bare Pt(111), one impact of a neutral 6.8 eV Xe atom, incident at 30° from the normal, on a line that passes 1.27 Å from Pt at the top and 1.59 Å from Pt at the top, slab at 0 K | r2SCAN molecular dynamics (remark: one trajectory, not a mean) | E_kin of the remaining atoms at the final time step (403 fs): 1.63 eV | rise in the system's potential energy when the run ends at 403 fs: 1.40 eV | final energy loss to the surrounding solid through damping after 403 fs: 1.35 eV
Si(100)-(2×1), with one F on each dimer atom, one impact of a neutral 35 eV Ar atom, incident along the normal, aimed at a point 0.1 Å from the highest Si atom, on a line that passes 0.59 Å from F 1.5 Å above the top and 0.10 Å from Si at the top, slab at 0 K | r2SCAN molecular dynamics (remark: one trajectory, not a mean) | E_kin of the remaining atoms at the final time step (378 fs): 8.74 eV | rise in the system's potential energy when the run ends at 378 fs: 12.95 eV | final energy loss to the surrounding solid through damping after 378 fs: 12.40 eV